{"compound": "Ag2 Al1 Zn1", "space_group": "Cm", "method": "r²SCAN", "zz component of the Zn electric-field-gradient tensor in its principal axis system [×10²¹ V/m²]": 1.02, "asymmetry parameter η of the Zn EFG tensor": 0.82, "absolute value of the nuclear quadrupole coupling constant of zinc [MHz]": 3.01, "highest NQR transition frequency for Zn [MHz]": 0.820, "zz component of the Al electric-field-gradient tensor in its principal axis system [×10²¹ V/m²]": -0.57, "asymmetry parameter η of the Al EFG tensor": 0.35}